compound & space group & method & result \\
\hline
InNa$_2$O$_{12}$ScSi$_4$ & C2 & r2SCAN & nearest neighbours (Si–O) 1.59 Å; nearest neighbours (Sc–O) 2.01 Å; nearest neighbours (In–O) 2.08 Å; nearest neighbours (Na–O) 2.37 Å \\
HfSZr & P3m1 & r2SCAN & mean Bader basin volume (Hf) 20.4 Å³; mean Bader basin volume (Zr) 18.7 Å³; mean Bader basin volume (S) 20.4 Å³ \\
Cu$_4$P$_2$Sc & R$\bar{3}$m & r2SCAN & wavelength (dip in reflectance) 510 nm; reflectance (dip in reflectance) 43 % \\
CoGaLa$_2$Sb & P4/mmm & r2SCAN+rVV10 & states at Fermi level with spin-orbit coupling 0.42 per eV per atom \\
Rh$_2$Zn & C2/m & r2SCAN & nearest neighbours (Rh–Rh) 2.62 Å; nearest neighbours (Rh–Zn) 2.62 Å \\
AgGa$_2$MgZn & Cmcm & r2SCAN & interband ε2 (3 eV) 10; interband ε2 (5 eV) 2.7 \\
AgGaMg$_4$ & C2/m & r2SCAN & plasma frequency 7.35 eV; rms Fermi velocity 11.4 ×10⁵ m/s; resistivity times mean free path 10.9 ×10⁻¹⁶ Ω m²; lowest plasma frequency 7.20 eV; highest plasma frequency 7.58 eV; resistivity times mean free path along best axis 10.3 ×10⁻¹⁶ Ω m² \\
Ca$_4$N$_2$Se & Cmcm & r2SCAN & electron density of states mass 0.46 m_e; effective density of conduction states at 300 K 7.7e+18 per cm³; distance to the next conduction band 0.26 eV; hole mass 1.5 m_e; hole density of states mass 2.1 m_e; effective density of valence states at 300 K 7.9e+19 per cm³ \\
Co$_3$MnO$_8$ & P6$_3$mc & r2SCAN+U & electron density of states mass 13 m_e; effective density of conduction states at 300 K 1.2e+21 per cm³; distance to the next conduction band of its spin 0.00 eV; hole mass 16 m_e; hole density of states mass 20 m_e; effective density of valence states at 300 K 2.2e+21 per cm³ \\
CaAg2Sn2 & I4/mmm & r2SCAN & resistivity times mean free path along worst axis 19.2 ×10⁻¹⁶ Ω m² \\
Ba$_3$GaGe$_2$In & Imm2 & r2SCAN & absorption of a small sphere in water (400 to 700 nm) 13 μm²/μm³; absorption of a small sphere in water (700 to 1350 nm) 4.6 μm²/μm³ \\
GaI$_7$Te & Pc & r2SCAN+rVV10 shifted to the HSE06 gap & refractive index at 589 nm (nearly perpendicular to the ab plane) 2.67; refractive index at 589 nm (at 5° from a) 2.81; refractive index at 589 nm (along b) 2.85 \\
NbPCl10 & P-1 & HSE06 & computed band gap 3.37 eV \\
Ba$_5$OS$_4$ & I4 & r2SCAN+rVV10 & electron mass (in the ab plane) 0.49 m_e; electron mass (along c) 0.68 m_e \\
AgAu$_6$Zn$_6$ & P6/mmm & r2SCAN & plasma frequency 6.69 eV; rms Fermi velocity 10.0 ×10⁵ m/s; resistivity times mean free path 11.6 ×10⁻¹⁶ Ω m²; lowest plasma frequency 6.34 eV; highest plasma frequency 7.33 eV; resistivity times mean free path along best axis 10.3 ×10⁻¹⁶ Ω m² \\
PdV2O6 & C2/m & HSE06 & computed band gap 1.60 eV \\
B$_4$Hf$_3$ & Immm & r2SCAN & formation energy -0.91 eV per atom \\
C$_{15}$H$_{13}$BrO$_3$S & P2$_1$ & r2SCAN + SOC & valence spin splitting 0.00 meV; conduction spin splitting 0.00 meV \\
C$_{18}$H$_{14}$N$_2$O$_3$S & P$\bar{1}$ & r2SCAN+rVV10 & field gradient Vzz (S) 7.12 ×10²¹ V/m²; field gradient's asymmetry (S) 0.07; quadrupole coupling size (S) 12.0 MHz; highest NQR line (S) 5.98 MHz \\
HgGeSe & P21/m & r2SCAN+rVV10 & electrons per atom (filled shells, Hg 5d) 10; band centre from the Fermi level (filled shells, Hg 5d) -7.32 eV; electrons per atom (filled shells, Ge 4s) 1.9; band centre from the Fermi level (filled shells, Ge 4s) -7.62 eV; electrons per atom (filled shells, Ge 4p) 2.1; electrons per atom (filled shells, Se 4p) 4.4 \\
InRu$_5$V$_4$ & P4/mmm & r2SCAN & interband ε2 (3 eV) 30; interband ε2 (5 eV) 11 \\
CaCs$_2$Te$_4$Th & P2/m & r2SCAN+rVV10 & distance to the next valence band 0.01 eV \\
Pt$_3$Ti$_2$Zn & C2/m & r2SCAN & plasma frequency 2.41 eV; rms Fermi velocity 2.92 ×10⁵ m/s; resistivity times mean free path 27.5 ×10⁻¹⁶ Ω m²; lowest plasma frequency 2.11 eV; highest plasma frequency 2.81 eV; resistivity times mean free path along best axis 18.5 ×10⁻¹⁶ Ω m² \\
Mo2NCl8 & P2/c & r2SCAN+U+rVV10 & shear modulus 7.9 GPa; Young's modulus 19.2 GPa; Poisson ratio 0.22; density 2.97 g/cm³; hydrostatic bulk modulus 11.4 GPa; universal anisotropy index 0.41 \\